CaCdZn2O4 in Amm2 / GGA-PBEsol / mean nearest-neighbour (NN) distance of calcium for a coordination number of 4 2.213 Å
SnCaZn2Hf4O12 in Immm / GGA-PBEsol / mean nearest-neighbour (NN) distance of calcium for a coordination number of 4 2.256 Å